crystal; symmetry; theory; remark; formation energy referenced to the P3m1 phases of CdZn5O6 and CdZn5S6 [meV per atom]
CdZn5S5O; P3m1; SevenNet-0 (machine-learned potential); doubtful: the cell and its end members may not have kept one structure; 64.46